DFT results

Crystal	Case	Theory	Remark	Energy of removal at the most favourable site found, using surface ligands where any are needed [eV]
initially clean InP(110) after adsorption of 2.0 O atoms per nm²	removal of one surface atom as In(g), 1.47 nm² cell	r2SCAN+rVV10	not checked against measurements; a rebuilt layer, which a real surface needn't reach; an upper bound	5.36
initially bare hexagonal La2O3(0001) after adsorption of 11.6 HBr per nm²	removal of one surface atom as LaBr3(g), 1.20 nm² cell	HSE06//r2SCAN+rVV10	not checked against measurements; a rebuilt layer, which a real surface needn't reach; an upper bound	4.60
initially bare GaAs(110), after adsorbing 8.9 F per nm²	removal of one surface atom as GaF2(g), 1.35 nm² cell	RPBE//r2SCAN+rVV10	not checked against measurements; a rebuilt layer, which a real surface needn't reach; an upper bound	2.51